YbScAu2 [Fm-3m]; r2SCAN+rVV10; ρ_calc 12.36 g/cm³; signed distance to the hull of all other phases (positive above) 49 meV/atom; crystal binding energy relative to isolated atoms 4.36 eV/atom; Fermi-level density of states 1.03 per eV per atom
Sr4MgRe2O12 [R-3]; r2SCAN; ρ_calc 6.24 g/cm³; crystal binding energy relative to isolated atoms 5.68 eV/atom
Hf2GeS6 [P-3m1]; r2SCAN+rVV10; ρ_calc 5.35 g/cm³; signed distance to the hull of all other phases (positive above) 59 meV/atom; crystal binding energy relative to isolated atoms 5.27 eV/atom
ScRu3C [Pm-3m]; r2SCAN; ρ_calc 8.96 g/cm³; signed distance to the hull of all other phases (positive above) -8 meV/atom; crystal binding energy relative to isolated atoms 6.41 eV/atom; Fermi-level density of states 0.46 per eV per atom
lithium aluminium oxide (LiAlO2) [I-42d]; r2SCAN; ρ_calc 2.72 g/cm³; crystal binding energy relative to isolated atoms 5.65 eV/atom [expt.: LiAlO2 (γ, P41212): density 2.615 g/cm³]
LaNiP [P63/mmc]; r2SCAN; ρ_calc 6.61 g/cm³; signed distance to the hull of all other phases (positive above) -56 meV/atom; crystal binding energy relative to isolated atoms 5.27 eV/atom; Fermi-level density of states 0.37 per eV per atom
TbCo2Si2 [I4/mmm]; r2SCAN; ρ_calc 7.64 g/cm³; signed distance to the hull of all other phases (positive above) -91 meV/atom; Fermi-level density of states 0.44 per eV per atom
KNa2BN2 [I4/mmm]; r2SCAN+rVV10; ρ_calc 2.30 g/cm³; signed distance to the hull of all other phases (positive above) -37 meV/atom; crystal binding energy relative to isolated atoms 3.86 eV/atom
Na4BaO3 [R3]; r2SCAN; ρ_calc 3.72 g/cm³; crystal binding energy relative to isolated atoms 3.51 eV/atom
Cs2Al2Si3O10 [Fdd2]; r2SCAN; ρ_calc 3.35 g/cm³; signed distance to the hull of all other phases (positive above) 12 meV/atom; crystal binding energy relative to isolated atoms 6.04 eV/atom
YBiO2Br2 [P21/m]; PBEsol; ρ_calc 6.49 g/cm³
rocksalt zirconium(III) nitride; r2SCAN; ρ_calc 7.25 g/cm³; crystal binding energy relative to isolated atoms 7.18 eV/atom; Fermi-level density of states 0.32 per eV per atom [expt.: density 7.09 g/cm³ (cubic, 298 K), cohesive energy 7.25 eV per atom (NaCl type)]